Computed values

PBEsol on HSE06 geometries predicts that a vacancy of N next to a vacancy of Si in beta-Si3N4 [P63/m] (charge +1, spin 1, on the N site with 3 Si at a mean 1.73 Å, about C1 symmetry, nucleus: N with 3 Si at 1.73 to 1.75 Å, 2.61 Å from the atom with the most spin) has an isotropic hyperfine parameter A_iso of ¹⁴N of 3.81 MHz, a ¹⁴N dipolar HFCC A_dip (A∥ = A_iso + 2A_dip) of 2.97 MHz, a ¹⁴N nuclear quadrupole coupling constant of -1.54 MHz and a site spin magnetisation (Voronoi-cell integration) of 0.113 electrons. DD-RSH-CAM predicts that sodium on the aluminum site in wurtzite aluminium nitride [#186] has a luminescence band width at 300 K for capture of an electron by the defect with charge -1 of 0.63 eV. rev-vdW-DF2 predicts that Ni(cyclo[CCHCHCHCH]) adsorbed on Al/Ni-terminated NiAl(110) (remark: this method missed its lab check) has a formation energy, ΔE_form, using solid Ni, CH₄ gas and H₂ gas as references of 6.31 eV. r2SCAN on r2SCAN+rVV10 geometries gives 2H-MoTe₂ (P63/mmc) substitutionally doped with niobium to 4.1×10²⁰ cm⁻³ (3.12% of the molybdenum sites) (charge-neutral periodic doped supercell of the layered bulk, at the pristine r2SCAN+rVV10 lattice parameters) (remark: the same calculation in HSE06 missed its lab check) a relative spin-orbit correction to the hole conductivity mass (host bands held rigid, equal hole density) of -12 %. LAK on r2SCAN geometries predicts that an O atom (bonded to 1 In, 1 Ga and 1 Zn at 1.96 to 2.14 Å) in amorphous mixed oxide of indium, gallium and zinc in the atomic proportions 1:1:2 (quenched sample no. 3, free of defects) (remark: such values missed their lab check; a learned potential made the glass) has a ¹⁷O quadrupole coupling constant (C_Q) of 4.26 MHz. PBE0-D3(BJ) gives gaseous SnH2Et2 a dipole moment of 0.89 D, an ε_HOMO of -7.36 eV, a calculated H-L gap of 7.13 eV, a zero-point energy (ZPE) of 376.2 kJ/mol, a standard entropy S° at 298 K of 389 J/(mol K) and an ω of the strongest IR band (harmonic) of 1899 cm-1. r²SCAN gives O vacancy near the amorphous La₂O₃/amorphous SiO₂ interface (1.8 Å into the amorphous La2O3 from interface 1, total charge 0, reaction: the O vacancy + H2 → 2 H on its cations) (remark: one path at one site in one model; the products have a lower arrangement; a lower spin state wasn't relaxed; only H's modes are counted, with one too many at the saddle; not checked against measurements) a ΔZPE of the forward barrier for H of -0.021 eV, a ZPE correction to E_a,fwd with D in place of H of -0.015 eV, a zero-point shift of the backward barrier, protium of 0.098 eV, a change in reverse barrier height due to zero-point energy, D case of 0.070 eV, a ZPE correction to the reaction energy (H) of -0.120 eV and a reaction-energy shift from zero-point motion for ²H of -0.085 eV. transition-state theory on HSE06-D3(BJ)//r2SCAN+rVV10 predicts that the reaction O-H* + SiMe(NMe2)3 → O-SiMe(NMe2)2* + HNMe2 (SiMe(NMe2)3 = tris(dimethylamino)(methyl)silane) on amorphous Al₂O₃ with 7.2×10¹⁴ OH/cm² (A = 1.11 nm², P = 10 Pa) (remark: r2SCAN+rVV10 missed its lab check on sticking probabilities; a higher saddle may lie on the way; one patch of a glass that a learned potential made; the slab has a lower form) has a log10 of the net rate per site in s⁻¹ at 150 °C, ignoring competing reactions of -3.0, a log10 of the net rate per site in s⁻¹ at 250 °C, ignoring competing reactions of -3.5, a log10 of the net rate per site in s⁻¹ at 350 °C, ignoring competing reactions of -3.9 and a log10 of the net rate per site in s⁻¹ at 450 °C, ignoring competing reactions of -4.1.